r2SCAN+D3(BJ) predicts that a neutral V_Rb center in K2PtCl6-type ZrRb₂Cl₆ (36-atom host supercell, chemical potentials taken from the elemental phases) (remark: doubtful: it includes the strain energy of another functional's geometry) has a ΔEf of 6.17 eV.